Within PBEsol on HSE06 geometries, the calcium-germanium pair (Ca_Al–Ge_Al) in alpha-aluminium oxide (charge +1, spin 1/2, about C1 symmetry, nucleus: Al with 6 O at 1.80 to 2.01 Å, 1.99 Å from the atom with the most spin) (remark: the sign means little, as η is near 1) is found to have an e²qQ/h of ²⁷Al of -3.87 MHz.
The carbon-carbon pair (C_N–C_N) in 2H-aluminum nitride (charge -1, spin 1/2, about Cs symmetry, nucleus: Al with 1 C at 1.91 Å and 3 N at 1.91 to 1.93 Å, 1.91 Å from the atom with the most spin) was studied in HSE06 hybrid DFT, where its e²qQ/h of ²⁷Al equals -7.81 MHz, its η equals 0.75, its N↑ − N↓ in the atom's Voronoi cell equals 0.001 electrons, its N_s↑ − N_s↓ in the atom's PAW sphere equals 0.001 electrons, its p-orbital spin population in the atom's PAW sphere equals 0.001 electrons and its d-orbital spin population in the atom's PAW sphere equals 0.002 electrons.